PBEsol predicts that tetragonal BeZnTe2 [P-4m2] (biaxial ε_∥ = -0.75%, (001) plane) has a volume per atom of 25 Å3/atom. PBEsol predicts that PdAuSb4 [P4/mmm] has a DOS within ~0.2 eV of E_F of 0.347 states/eV per atom, a modulus of rigidity (Hill average) of 15.82 GPa, an isotropic Young's modulus in the Voigt–Reuss–Hill (VRH) scheme of 44.88 GPa, an elastic stiffness coefficient c11 of 111.1 GPa, an elastic stiffness coefficient c12 of 89.68 GPa and an elastic stiffness coefficient c13 of 73.94 GPa.